DFT results

With HSE06+D3(BJ), we obtain for SnZr2S2Se4 in P3m1, #156 (uniaxial [11-20] strain of -1.2%) a calculated band gap of 0.65 eV.
With hybrid DFT (HSE06), we obtain for intermetallic MnRh in Pm-3m, #221 (biaxial ε∥ = +1.6%, (110) plane) a calculated band gap of 0.00 eV.